DFT results

Mg2MnFeO6 (P4/mmm) by GGA-PBEsol → volume per atom 9.9 Å³ per atom
In2Ga2SSe3, sheet by HSE (remark: doubtful) → conduction band minimum below the vacuum level 4.24 eV
B₂InN₅Sc₂ (R-3m) by LAK → hole effective mass (harmonic mean over directions) 0.689 m0
HgZnSeTe (R3m) by GGA-PBEsol → formation energy -0.33 eV atom⁻¹
Sb2SSeI2 (Pmn21) by PBE+D3(BJ) (remark: doubtful: the k-points may have missed a band edge, or a crossing of bands) → theoretical band gap 1.43 eV
Sn4GePb3 (Pm) by GGA-PBE → formation energy 0.15 eV atom⁻¹
Hg₃S₂Te (P3m1) by PET-OMAD-S (machine-learned potential) → formation energy -0.14 eV atom⁻¹
MgCdPb₂O₄ (magnesium cadmium lead oxide) (I4mm) by rVV10 (remark: doubtful: the gap is so narrow that the bands may be inverted) → conduction-band effective mass 0.31 m0
Hg6TeS2Se3 (C2) by GGA-PBE → volume per atom 30.6 Å³ per atom
PdCu4Al4Sn (Cm) by GGA-PBEsol → lattice parameter along the a axis 12.33 Å, unit cell dimension b 4.157 Å, cell parameter along the c axis 7.018 Å, crystal density 6.580 g/cm^3, mean distance to the closest neighbouring atom 2.482 Å, ∠(a, c) of the conventional cell 124.5 deg
TiTaAl6 (C2/m) by PET-OMAD-S (machine-learned potential) (remark: without LO-TO splitting) → highest phonon wavenumber at q = 0 (without LO–TO splitting) 341 1/cm
PtS₃Se₃Sn₂ (Cm) by r2SCAN+rVV10 → volume per atom 23.2 Å³ per atom